HgPbSe₂ [R3m]
functional: HSE06@PBE
computed smallest direct gap: 1.225 eV

TiZr₄HfN₆ [Cm], (100) biaxial strain, ε∥ = -3.6%, ε⊥ = 0
functional: DFT-PBE
average distance from each atom to its closest neighbor: 2.173 angstrom
distance from zirconium to the closest atom in its first coordination shell: 2.176 angstrom
longest Zr bond length in the first coordination shell: 2.315 angstrom

SnGeC₆ [P4̄2m], 6 GPa
functional: GFN1-xTB (tight binding)
atomic volume: 8.7 Å3/atom

AlZn₂Hf [P4/mmm], in the unit cell of HfZn₂Ga
functional: DFT-PBEsol
bulk modulus B0: 120 GPa

indium arsenide [P4/mmm], in the unit cell of InSb
functional: PBE+SOC
D(E) averaged from about 0.2 eV below to about 0.2 eV above EF: 0.563 states/eV per atom

wurtzite mercury telluride, 0.5 GPa
functional: DFT-r2SCAN
computed electronic band gap: 0.00 eV
measured: HgTe (F-43m) at ambient pressure: band gap = 0.0 eV (300 K)

Ni₂MnSi [Fm3̄m]
functional: AM05
D(E) averaged from about 0.2 eV below to about 0.2 eV above EF: 0.680 states/eV per atom
⟨vF⟩: 3.901 10⁵ m/s
spin polarization P close to the Fermi level: -30.53 %
max. atomic spin moment ms: 3.200 μB

MoTi [Cmmm], 16 GPa
functional: PBEsol+SOC
DOS at the Fermi level: 1.052 states/eV per atom
⟨vF⟩: 4.867 10⁵ m/s

VWS₂Se₂ [P3m1], +2% isotropic strain within the (0001) plane
functional: DFT (LDA)
D(E) averaged from about 0.2 eV below to about 0.2 eV above EF: 0.440 states/eV per atom
spin polarization P close to the Fermi level: -29.07 %
max. atomic spin moment ms: 0.505 μB

scandium aluminate [R32]
functional: DFT-PBEsol
electron band mass: 1.80 m₀

Ga₂InSb₂As [P3m1], 6 GPa
functional: PBE0@PBE
computed electronic band gap: 1.59 eV

Pt₃Co₅Ni₂ [P3m1]
functional: DFT-PBEsol
atomic volume: 12.1 Å3/atom